Simulation summary

Compound & System & Theory & Remark & Result \\
\hline
silanol-terminated SiO2(101) in the α-cristobalite structure, αOH = 4.9 OH/nm² (single silanols only) & reaction O-AlH2(NEtMe2)* + O3 → O-AlH(NEtMe2)(OOOH)* (oxidant's insertion; following O-H* + AlH3(NEtMe2) → O-AlH2(NEtMe2)* + H2; the grafted Al is bonded to one O of the surface), 1.63 nm² cell & RPBE//r2SCAN+rVV10 & not checked against measurements & adsorption energy of the reactant before it reacts (negative values mean binding) 0.12 eV; E(product) − E(separated reactants) -3.07 eV; E_rxn at the most stable site found (product vs. separated reactants) -3.37 eV \\
Si(100)-(2×1), with one H on each dimer atom & reaction Si-H* + SiH2(NHtBu)2 → Si-NHtBu* + SiH3(NHtBu) (ligand's swap with surface hydrogen), 1.18 nm² cell & RPBE//r2SCAN+rVV10 & not checked against measurements & ΔE_ads of the pre-reaction complex (negative when bound) 0.38 eV; ΔE from infinitely separated reactants to infinitely separated products 0.53 eV; relative energy of the adsorbed product state before desorption (separated reactants = 0) 0.72 eV; ΔE for desorption of the volatile product -0.20 eV \\